First-principles data

Within LAK, TeAsI (Pm) (Pm order with 67% unlike pairs) is found to have a calculated bandgap of 0.9 eV.